First-principles data

Compound & System & Theory & Remark & Thermochemical threshold at 0 K [eV] \\
\hline
gas-phase dissociative electron attachment e⁻ + Me2SO2 → CH3SO2CH2 + H⁻ & parent molecule: dimethyl sulfone & ωB97M-V//ωB97X-D3(BJ) & not checked against measurements & 3.69 \\
electron-impact ion-pair formation from gas-phase B(O)H giving BH⁺ and O⁻ & - & PBE0-D3(BJ)//ωB97X-D3(BJ) & not checked against measurements & 17.77 \\
gas-phase dissociative ionization e⁻ + ZnCl(OtBu) → Zn(OtBu)⁺ + Cl + 2 e⁻ & - & r²SCAN-D4//ωB97X-D3(BJ) & not checked against measurements & 12.48 \\
gas-phase DEA reaction IrOF + e⁻ → IrO + F⁻ & - & CCSD(T)//ωB97X-D3(BJ) & not checked against measurements; some of this molecule's thresholds have a large triples correction; a ground state's spin is unsure & 2.18 \\
gas-phase dissociative electron attachment e⁻ + SiEt(OMe)2 → Si(OMe)2 + C2H5⁻ & - & CCSD(T)//ωB97X-D3(BJ) & not checked against measurements & 1.73 \\
gas-phase DEA reaction AuI$_2$ + e⁻ → AuI + I⁻ & - & ωB97M-V//ωB97X-D3(BJ) & not checked against measurements; includes a large, rough spin-orbit shift & -1.31 \\
gas-phase dissociative electron attachment e⁻ + Mn(iPr-amd) → Mn + iPr-amd⁻ & iPr-amd: N,N'-diisopropylacetamidinato & B2GP-PLYP-D3(BJ)//ωB97X-D3(BJ) & not checked against measurements & 0.85 \\
the gas-phase dissociative ionization e⁻ + InMe2(OH2) → InMe2 + H2O⁺ + 2 e⁻ & - & PBE0-D3(BJ)//ωB97X-D3(BJ) & not checked against measurements & 12.67 \\
reaction SnF$_2$(NH$_2$)(g) + e⁻ → SnF(NH$_2$)⁺(g) + F(g) + 2e⁻ & - & ωB97M-V//ωB97X-D3(BJ) & not checked against measurements & 11.97 \\
reaction NbF$_2$Cl$_2$(g) + e⁻ → NbF$_2$Cl⁺(g) + Cl(g) + 2e⁻ & - & r²SCAN-D4//ωB97X-D3(BJ) & not checked against measurements & 12.41 \\
gas-phase dissociative ionization e⁻ + Mo(EtCp)(CO) → Mo(CO)⁺ + EtCp + 2 e⁻ & - & ωB97M-V//ωB97X-D3(BJ) & not checked against measurements & 10.27 \\
gas-phase ion-pair process e⁻ + SiH$_3$(OCH$_2$CF$_3$) → SiH$_3$⁺ + OCH$_2$CF$_3$⁻ + e⁻ & - & CCSD(T)//ωB97X-D3(BJ) & not checked against measurements & 10.37 \\
gas-phase dissociative ionization e⁻ + Mo(CO)5(CNMe) → Mo(CO)4(CNMe) + CO⁺ + 2 e⁻ & CNMe: methyl isocyanide & B2GP-PLYP-D3(BJ)//ωB97X-D3(BJ) & not checked against measurements & 15.77 \\
dissociative electron ionisation of an isolated CuCl(CO) molecule into CuCl⁺, neutral CO and 2 outgoing electrons & - & ωB97M-V//ωB97X-D3(BJ) & not checked against measurements; unsure, as CCSD(T) disagrees & 11.64 \\
gas-phase dissociative ionization e⁻ + ZrF3(NMe2) → ZrF3 + NMe2⁺ + 2 e⁻ & - & PBE0-D3(BJ)//ωB97X-D3(BJ) & not checked against measurements; a ground state's spin is unsure; the ion is taken intact, though it has a lower isomer & 12.44 \\
reaction MoO$_2$ClI(g) + e⁻ → MoO$_2$I⁺(g) + Cl(g) + 2e⁻ & - & PBE0-D3(BJ)//ωB97X-D3(BJ) & not checked against measurements & 13.20 \\
dissociative electron capture by AuH yielding Au⁻ + H in the gas phase & - & B2GP-PLYP-D3(BJ)//ωB97X-D3(BJ) & not checked against measurements & 0.81 \\
dissociative electron capture by gaseous CF$_3$ to give CF$_2$⁻ and atomic fluorine & - & r²SCAN-D4//ωB97X-D3(BJ) & not checked against measurements & 3.54 \\
electron-induced loss of a singly charged fluorine cation from gas-phase ZrHF$_2$ leaving neutral ZrHF and 2 free electrons & - & ωB97M-V//ωB97X-D3(BJ) & not checked against measurements & 24.37 \\
gas-phase ion-pair formation e⁻ + Si(iPr)4 → Si(iPr)3⁺ + iPr⁻ + e⁻ & - & ωB97M-V//ωB97X-D3(BJ) & not checked against measurements & 9.59 \\
gas-phase dissociative electron attachment e⁻ + B(vinyl) → B⁻ + C2H3 & - & PBE0-D3(BJ)//ωB97X-D3(BJ) & not checked against measurements & 3.75 \\
the gas-phase ion-pair formation e⁻ + SiH2I → SiH2⁺ + I⁻ + e⁻ & - & PBE0-D3(BJ)//ωB97X-D3(BJ) & not checked against measurements & 8.50 \\
the gas-phase ion-pair formation e⁻ + RhCl2Br → RhClBr⁺ + Cl⁻ + e⁻ & - & ωB97M-V//ωB97X-D3(BJ) & not checked against measurements; a ground state's spin is unsure & 8.40 \\
gas-phase dissociative ionization e⁻ + Ge(NHMe)(NEtMe) → Ge(NEtMe)⁺ + NHMe + 2 e⁻ & - & PBE0-D3(BJ)//ωB97X-D3(BJ) & not checked against measurements & 9.44 \\